{"compound": "Sc2InAlN4", "space_group": "Cmmm, #65", "system": "(100) biaxial strain, ε = -2%", "method": "PBEsol on HSE06 bands with spin–orbit coupling", "remark": "doubtful", "average in-plane electron mobility at 300 K (strain plane) [cm²/(V s)]": 252.0}
{"compound": "Al4P3As", "space_group": "P-4m2, #115", "system": "(001) biaxial strain, ε = +1%", "method": "PBEsol on HSE06 bands with spin–orbit coupling", "average in-plane electron mobility at 300 K (strain plane) [cm²/(V s)]": 574.8}
{"compound": "4H-carborundum", "system": "(0001) biaxial strain, ε = -1.2%", "method": "PBEsol on HSE06 bands with spin–orbit coupling", "remark": "doubtful", "average in-plane electron mobility at 300 K (strain plane) [cm²/(V s)]": 1231, "observed": "unstrained SiC (4H, P63mc): electron mobility 1000 cm²/(V s) (bulk mobility)"}